Nb$_2$TaC$_3$ (space group P$\bar{3}$m1, trigonal)
functional: DFT-PBEsol
volume per atom: 11.0 Å^3/atom